Simulation summary

gaseous Nb(NEt2)2, name: bis(diethylamido)niobium | binary-encounter-Bethe (BEB) theory on Hartree-Fock orbitals with an ωB97M-V threshold (remark: not checked against measurements; Hartree-Fock's electronic state may differ from DFT's) | ionization rate constant Kiz for Maxwellian electrons at Te = 2 eV 2.1e-15 m³/s | ionization rate constant Kiz for Maxwellian electrons at Te = 3 eV 1e-14 m³/s | ionization rate constant Kiz for Maxwellian electrons at Te = 5 eV 5.1e-14 m³/s | ionization rate constant Kiz for Maxwellian electrons at Te = 10 eV 2.3e-13 m³/s
gaseous PH2F, name: fluorophosphine | r2SCAN-D4//ωB97X-D3(BJ) (remark: not checked against measurements; the ion is at best metastable) | adiabatic EA -0.24 eV | VDE (anion) 0.89 eV
Ge (space group Fd-3m), V on Ge's site at the coherent twin boundary on (111), charge +1 | HSE06 on r2SCAN geometries (VASP) (remark: not checked against measurements; the charge may not stay on the guest) | E_seg at the site nearest the fault plane, negative for binding 0.000 eV | ΔE_seg (most favorable site near the fault, negative = segregation favored) -0.020 eV
single Cl₂ molecule on pristine free-standing 2D SiO₂ (hexagonal bilayer) | r2SCAN+rVV10 (remark: r2SCAN+rVV10 missed its lab check on the few such cases measured) | permeation transition-state energy relative to the gas phase 1.50 eV | E(physisorbed system) − E(clean surface) − E(free adsorbate) -0.227 eV | energy at the in-pore minimum relative to the free gas 0.86 eV | ΔE‡ for passage through the sheet from the physisorption well 1.73 eV | energy barrier from the in-pore well to the highest point of the permeation path 0.64 eV
N-decorated O vacancy near the interface of amorphous HfO₂ on amorphous InGaZn₄O₇, 0.9 Å into the amorphous InGaZn4O7 from interface 2 | TASK (remark: one site in one model; a metastable level in HSE06; the glass itself may hold the carrier; includes a wider rearrangement of the stack; the same calculation in HSE06 missed its lab check) | defect level (+4/+3) above EV of a-InGaZn₄O₇ 1.40 eV | defect level (+2/+1) above EV of a-InGaZn₄O₇ 1.53 eV
beta-Si₃N₄, phosphorus on the silicon site, net spin 0 μB at charge +1 and 1 μB at charge 0 | r2SCAN + one-dimensional multiphonon theory with HSE06 coupling (remark: one charge is never the lowest (negative U); from an extrapolated curve; near or past the s-wave limit, so it only shows fast capture; such values missed their lab check badly, and real capture can be far faster) | direct MPE electron capture cross section at 300 K (initial charge +1) 7.2e-13 cm²
crystalline germanium (Fd-3m) with 8.1×10²⁰ cm⁻³ of indium impurities occupying 1.85% of the lattice sites, periodic array of neutral dopants, at the undoped r2SCAN lattice, no spin-orbit coupling, conduction band edge taken at L | HSE06 on r2SCAN geometries (remark: this method missed its lab check) | optical bandgap increase of the undoped host with as many holes in a homogeneous neutralizing background 0.656 eV | m*h,opt of the undoped host at matched carrier density with jellium compensation 0.293 mₑ | unscreened free-carrier plasma energy of the dopant-free host under p-type jellium doping to the same carrier concentration 1.95 eV
gaseous Sn(OtBu)2⁺, doublet, cation of: bis(tert-butoxo)tin | ωB97X-D3(BJ) | min. Sn-O distance (centre to ligand) 1.927 Å | maximum Sn–O distance (central atom to ligand) 2.234 Å | bond angle ∠(O–Sn–O) 85 deg
CpH on the Ni/Si-terminated NiSi(111) surface | rev-vdW-DF2 | ΔE_ZPE,ads 0.05 eV | q_ads (Bader) -1.91 e | adsorption-induced work function shift Δφ for a surface area of 1.16 nm² per adsorbate -0.44 eV | highest harmonic vibrational frequency of the adsorbate 3019 cm⁻¹
MoCl₅ (space group P1̄) | r2SCAN+rVV10//rev-vdW-DF2 (remark: not checked against measurements; has imaginary modes; open d shells are described poorly without a U) | free energy of formation at 200 °C from solid molybdenum and Cl₂ gas at 1 bar, with harmonic phonons -0.782 eV/atom | free energy of formation at 300 °C from solid molybdenum and Cl₂ gas at 1 bar, with harmonic phonons -0.720 eV/atom | free energy of formation at 400 °C from solid molybdenum and Cl₂ gas at 1 bar, with harmonic phonons -0.660 eV/atom
rutile-phase TiO₂ containing 1 Mg in place of Ti and 2 F in place of O per 8 formula units, lowest arrangement found, stress-free, space group C2/m, the ideal rutile cell's axes a ≤ b, single domain at 0 K and fixed strain | PBEsol (remark: the same calculation in r2SCAN+rVV10 missed its lab check; a very soft mode makes the permittivity uncertain along one axis; functionals disagree over twofold along one direction; undoped rutile TiO2 comes out much too soft) | average total (electronic + ionic) dielectric constant 222 | static εr (E ∥ a) 275 | static dielectric constant along b 275 | static dielectric constant along c 117
Si-I, hydrogen–vacancy complex (Hᵢ–Va_Si), charge 0, spin 1/2, about Cs symmetry, nucleus: Si with 4 Si at 2.35 to 2.36 Å, 5.89 Å from the atom with the most spin | r2SCAN on HSE06 geometries (remark: the isotropic part lacks core polarization) | ²⁹Si isotropic hyperfine coupling constant -13.4 MHz | ²⁹Si anisotropic HFCC A_aniso (A∥ = A_iso + 2A_aniso) -1.95 MHz
nitrogen incorporated interstitially at the boundary between (131) twins in the C54 phase of TiSi₂, 1.37 solute atoms per nm², with a the shortest axis and c the longest | PBEsol + Landauer transport (remark: the same calculation in r2SCAN missed its lab check on pure metals' clean boundaries; may not be converged) | ΔγGB (specific resistance change from the clean GB) -0.080 fΩ m² | specific resistance 1.84 fΩ m² | average reflection probability R 53.4 % | area-normalized Landauer conductance 0.2900 ×10¹⁵ S/m²
Al₀.₇₅Sc₀.₂₅N in the wurtzite structure with 4.17% of its cations and 4.17% of its nitrogen atoms removed to form compensating vacancies, stress-free, one quasi-random Al34Sc12N46 cell, lowest unconstrained path found for polarization reversal in 48 formula units | r2SCAN (remark: not checked against measurements) | energy barrier to polarisation reversal, ΔEb 52.2 meV per formula unit
bare molybdenum(110), Mo(C6H6)2 adsorbed on a full inhibitor layer of aniline (bound by aniline → C6H6N* + ½ H2; 2.6 per nm²), 1.54 nm² cell, gas at 10 Pa | transition-state theory on optB88-vdW//r2SCAN+rVV10 (remark: not checked against measurements; a structure isn't fully relaxed; with estimated vibrations) | log10 θeq of the intact molecule at 250 °C, neglecting reactions -6.5
amorphous indium gallium zinc oxide (In:Ga:Zn = 1:3:2 in atomic ratio) with interstitial hydrogen, charge -1, with H bonded to Ga at 1.65 Å, Zn at 2.05 Å, and 2.65 Å from the nearest O | r2SCAN (remark: a learned potential made the glass; this method's wavenumbers just missed their lab check) | highest harmonic wavenumber of H 1551 cm⁻¹ | QB(H) -0.48 e
dissociation of adsorbed SiH₂I₂ into SiH₂I* and I* on Si-terminated Mo₃Si(110) | harmonic transition-state theory on optB88-vdW//rev-vdW-DF2 (remark: the same calculation in rev-vdW-DF2 missed its lab check on barriers; it probably has a faster way to split) | log10 of the forward rate constant in s⁻¹ at 200 °C 10.9 | log10 of the forward rate constant in s⁻¹ at 300 °C 11.2 | log10 of the forward rate constant in s⁻¹ at 400 °C 11.4 | log₁₀(k_−1/s⁻¹), reverse step, per site with θ = 1 for each reacting adsorbate, T = 300 °C 7.5 | log₁₀ of the surface reaction probability per collision from the gas phase at 300 °C 0.0
amorphous InGaZnO₄ with a low mass density of 4.75 g cm⁻³, Ga atom (neighbours O at 1.82, 1.83 and 1.85 Å; H at 1.62 Å; nearest metal Zn at 3.16 Å; 1.62 Å from the defect) at an O vacancy holding one H (charge -1; as H on metal; the missing O was bonded to 2 In and 1 Ga; nearest metals Ga at 1.7 Å, In at 1.9 Å, Ga at 3.3 Å, Zn at 3.6 Å and In at 3.7 Å) | r2SCAN (remark: not checked against measurements; a learned potential made the glass; it may ionize in a larger cell; metals trap two of the electrons, and in HSE06 such forms are almost never as stable as charge +1; without the cell's charged background, about 0.2 eV higher per unit of positive charge; with the core hole its sign may differ) | initial-state gallium 1s core-electron binding energy minus its mean value in the film without defects -0.10 eV | change in the atom's initial-state Ga 1s binding energy on introducing the defect 0.08 eV
amorphous Ga-Zn-O with Ga:Zn = 5:1, O atom (bonded to 3 Ga and 1 Zn; to 2 Ga and 1 Zn without the defect; 2.98 Å from the defect) at interstitial H (charge -1; as a hydroxyl; nearest metals Ga at 2.3 Å, Zn at 2.4 Å, Ga at 2.5 Å, Ga at 2.6 Å and Ga at 2.7 Å) | LAK on r2SCAN geometries (remark: such values missed their lab check; a learned potential made the glass; metals trap two of the electrons, and in HSE06 such forms are almost never as stable as charge +1; includes a lasting rearrangement of the glass; the sign means little, as η is near 1) | ¹⁷O quadrupolar coupling constant C_Q -1.47 MHz
gas-phase dissociative electron attachment e⁻ + ZnMe(NiPr2) → ZnMe + NiPr2⁻ | PBE0-D3(BJ)//ωB97X-D3(BJ) (remark: not checked against measurements) | thermochemical threshold at 0 K 2.32 eV
[Cd(OH)₃(H₂O)]− in water, distorted tetrahedral, singlet | B3LYP-D4/C-PCM with no outer waters | maximum harmonic vibrational wavenumber 3832 cm⁻¹
Pt ad-cluster of 5 atoms on Al(111), lowest form found, unreacted with the surface | RPBE (remark: the same calculation in r2SCAN+rVV10 missed its lab check; a larger cell may hold a lower, longer shape; rests on an intact structure that is metastable against reacting with the surface) | cluster binding energy per atom vs. separated adatoms on the surface (positive = bound) 0.00 eV | formation energy per atom relative to the bulk metal -0.81 eV | average binding energy per atom of the supported cluster, free-atom reference (positive = bound) 5.64 eV | fragmentation energy into adsorbed clusters of 3 and 2 atoms -0.21 eV
surface reaction CCH₂CH₂CCCH₂CHC_ads → CH₂CCCH₂CHC_ads + CH₂C_ads over Ir(211) | harmonic transition-state theory on rev-vdW-DF2 (remark: this method missed its lab check on barriers) | log10 of the forward rate constant in s⁻¹ at 200 °C -3.5 | log10 of the forward rate constant in s⁻¹ at 300 °C -0.4 | log10 of the forward rate constant in s⁻¹ at 400 °C 1.8 | log₁₀(k_−1/s⁻¹), reverse step, per site with θ = 1 for each reacting adsorbate, T = 300 °C -0.7
bare GaAs(110) surface, surface Ga atom (bonded to 3 As, and to Cl of the adsorbate; 0.2 Å below the adsorbate-free surface's top heavy atom) beside reacted SiCl4 (split into Cl3Si (on As) and Cl (on Ga)), coverage 0.74 per nm² | HSE06 ΔSCF on r2SCAN+rVV10 geometries (remark: its lab check passed, but had no case like this; other products may be lower) | Ga 2p3/2 BE shift from the substrate signal 0.19 eV